{"formula": "LiAg3Cl4(100) slab", "sg": "I-42m", "case": "8.7 Å thin film", "xc": "HISS+SOC", "calculated lowest direct bandgap [eV]": 4.091}
{"formula": "Co5Ni(10-10) slab", "sg": "P-62m", "case": "7.4 Å thin film", "xc": "r2SCAN+rVV10", "surface formation energy [J/m2]": 2.91}
{"formula": "CoAg2Cu", "sg": "Pmm2", "case": "Fe(Cu) defect, 1-in-8 replacement", "xc": "SOGGA", "density of states within about 0.4 eV of the Fermi energy [states/eV per atom]": 0.899, "DOS spin polarization near EF [%]": -65.35, "total magnetic moment per cell [μB]": 16.38, "maximum local spin moment [μB]": 2.959}
{"formula": "CoPt7", "sg": "Fm-3m", "xc": "OFR2", "volume [Å3/atom]": 14.7}
{"formula": "CaB2H8", "sg": "P42/m", "case": "Ba(Ca) defect, 1-in-4 replacement", "xc": "RS-DDH", "calculated maximum gap around the Fermi energy [eV]": 7.934, "calculated E_LUMO − E_HOMO [eV]": 7.934}
{"formula": "V3P", "sg": "Pm-3n", "case": "neutral O(i) defect, 32 atoms/cell", "xc": "HSE06", "remark": "doubtful: the average over energy may be far from the value at the Fermi level itself, and can even change the other way", "density of states within about 0.4 eV of the Fermi energy [states/eV per atom]": 0.360}
{"formula": "Mo2Ru4CuAl(11-20) slab", "sg": "R-3m", "case": "4.3 Å thin film", "xc": "PBEsol", "WF [eV]": 4.93}
{"formula": "SrZn2As2", "sg": "I4/mmm", "case": "(101) surface, 11.5 Å film", "xc": "HSE06", "avg. NN distance rNN [Å]": 2.647, "vertical distance between the film's topmost and bottommost nuclei [Å]": 10.65, "minimum atomic pair distance r_min [Å]": 2.416}
{"formula": "Fe5Al8", "sg": "I-43m", "case": "Ag substituting for Fe (13-fold site), 1 in 10", "xc": "PET-OMat-S (machine-learned potential)", "substitution energy [eV]": 0.66}
{"formula": "digallium pentatelluride", "sg": "I4/m", "xc": "HSE06", "lattice constant a [Å]": 8.123, "length of lattice vector c [Å]": 6.920, "experiment": "a = 7.913, c = 6.848 Å (tetragonal)"}
{"formula": "scheelite zirconium germanate(101) slab", "case": "4.4 Å thin film", "xc": "TASK", "CBM depth below vacuum [eV]": 2.52}
{"formula": "pyrite-type PbO2", "sg": "Pa-3", "case": "Cl substituting for O, 1 in 16", "xc": "r2SCAN", "substitution energy [eV]": 1.06}